Simulation summary

We ran r2SCAN meta-GGA on trigonal Al3Pt2 (space group P-3m1) and found that its net moment is 0.0 μB per atom.

We ran r2SCAN+rVV10 on cubic Be13Na (space group Fm-3c) and found that its net moment is 0.0 μB per atom.

When orthorhombic V2Sb (space group Pmmn) is calculated with r2SCAN meta-GGA, the net moment is 0.0 μB per atom.

We ran r2SCAN+rVV10 on tetragonal Be2SrP2 (space group I4/mmm) and found that its net moment is 0.0 μB per atom.

When rhombohedral Os2PbO6 (space group R32) is calculated with r2SCAN meta-GGA, the net moment is 0.0 μB per atom.

When La2Fe13Si4 (space group C2/m) is calculated with DFT (PBE), the net moment is 1.4 μB per atom.

We ran r2SCAN+U on orthorhombic manganese(IV) fluoride (space group Cmce) and found that its net moment is 0.0 μB per atom.

When rhombohedral manganese fluorotitanate (space group R-3) is calculated with DFT (PBE), the net moment is 0.0 μB per atom.

When tetragonal CoCaN (space group P4/nmm) is calculated with r2SCAN meta-GGA, the net moment is 0.0 μB per atom.

When monoclinic Ag2KF7 (space group C2) is calculated with BEEF-vdW, the net moment is 0.0 μB per atom.

We ran r2SCAN meta-GGA on cubic AlLi2 (space group F-43m) and found that its net moment is 0.0 μB per atom.

We ran DFT (PBE) on monoclinic chromium(III) carbodiimide (space group C2/m) and found that its net moment is 0.0 μB per atom.

When cubic Rh4Co3Fe (space group Im-3m) is calculated with DFT (PBE), the net moment is 1.7 μB per atom.

We ran r2SCAN+rVV10 on trigonal Al3LuSbSe5 (space group P-31m) and found that its net moment is 0.0 μB per atom.

We ran r2SCAN+rVV10 on monoclinic Bi4Ba4Te4S7 (space group C2/m) and found that its net moment is 0.0 μB per atom.

When cubic barium aluminum tantalate (space group Fm-3m) is calculated with DFT (PBE), the net moment is 0.0 μB per atom.

When monoclinic nickel(II) metaborate (space group C2/c) is calculated with DFT (PBE), the net moment is 0.0 μB per atom.

We ran r2SCAN meta-GGA on orthorhombic Rb13O7 (space group Imm2) and found that its net moment is 0.1 μB per atom.

When tetragonal VPb2O4 (space group I4/mmm) is calculated with r2SCAN meta-GGA (remark: the magnetic order is undecided), the net moment is 0.0 μB per atom.

When monoclinic VNaSi2O6 (space group C2/c) is calculated with r2SCAN+U, the net moment is 0.0 μB per atom.

We ran r2SCAN meta-GGA on orthorhombic PdNiGe2 (space group Pmc2_1) and found that its net moment is 0.0 μB per atom.

We ran DFT (PBE) on tetragonal Ga2ZnCo (space group P-42_1m) and found that its net moment is 0.0 μB per atom.

When orthorhombic WCa2PN5 (space group Ima2) is calculated with r2SCAN meta-GGA, the net moment is 0.0 μB per atom.

When K2AgI (space group R-3m) is calculated with r2SCAN+rVV10, the net moment is 0.0 μB per atom.

We ran r2SCAN meta-GGA on rhombohedral Cu5Li2S5 (space group R3m) and found that its net moment is 0.0 μB per atom.

As measured, Co2Y (amorphous) has a saturation moment per atom of 1.07 μB (per Co atom, extrapolated to 0 K). We ran r2SCAN meta-GGA on tetragonal Co2Y (space group I4_1/amd) and found that its net moment is 0.7 μB per atom.

When orthorhombic TiUO5 (space group Pma2) is calculated with r2SCAN+rVV10, the net moment is 0.0 μB per atom.

When Os2VSi (space group Fm-3m) is calculated with DFT (PBE), the net moment is 0.0 μB per atom.

We ran r2SCAN+rVV10 on rhombohedral Cr2Cs3H3F6 (space group R3m) and found that its net moment is 0.0 μB per atom.

We ran r2SCAN meta-GGA on ThCuPO (space group P4/nmm) and found that its net moment is 0.0 μB per atom.

We ran r2SCAN+U on triclinic V7O12 (space group P-1) and found that its net moment is 0.6 μB per atom.

When cubic Ti3O4 (space group Fd-3m) is calculated with r2SCAN meta-GGA, the net moment is 0.0 μB per atom.